Simulation summary

When an O atom (bonded to 1 In and 2 Ga; 2.84 Å from the defect) at an O vacancy (charge 0; the missing O was bonded to 2 Ga and 2 Zn; nearest metals Ga at 1.5 Å, Ga at 1.6 Å, Zn at 2.5 Å, Zn at 3.3 Å and Zn at 3.6 Å) in low-density amorphous structure of InGaZnO4 at 5.24 grams per cubic centimetre is calculated with DFT (r2SCAN) (remark: such values missed their lab check; a learned potential made the glass), the quadrupole coupling C_Q of ¹⁷O is 4.79 MHz and the field-gradient asymmetry η is 0.43.